First-principles data

With PBEsol on HSE06 geometries, we obtain for a complex of a vacancy on the O sublattice and an Y dopant on a Hf site in o-hafnium dioxide in Pca21, #29 (charge 0, spin 1/2, on the O site with 3 Hf at a mean 2.10 Å, about C1 symmetry, nucleus: Hf with 7 O at 2.04 to 2.26 Å, 3.51 Å from the atom with the most spin) (remark: the electron may be partly the host's own) a site spin magnetisation (Voronoi-cell integration) of 0.007 electrons. Calculations on a complex of a Sc dopant on a Si site and a Be dopant on a Si site in 4H-carborundum (4H polytype, charge 0, spin 1/2, on the quasi-cubic site of Si and the quasi-cubic site of Si, about C1 symmetry, nucleus: Sc with 5 C at 2.12 to 2.91 Å, part of the defect, 3.79 Å from the atom with the most spin) with PBEsol on HSE06 geometries yield a site spin magnetisation (Voronoi-cell integration) of 0.030 electrons.